Compound  Symmetry  Method  Result
Ta8Re4Au3  I4/mmm  DFT-r2SCAN  E_f -0.2 eV per atom
As1 In3 Se6  P-1, triclinic  r²SCAN+rVV10  shallow-acceptor binding energy (hydrogenic effective-mass model) 52.6 meV; effective acceptor Bohr radius aA 8.0 angstrom; donor level depth EC − ED (hydrogenic model) 17.2 meV; effective donor Bohr radius aD 25.7 angstrom; effective static dielectric constant seen by a point charge 16.3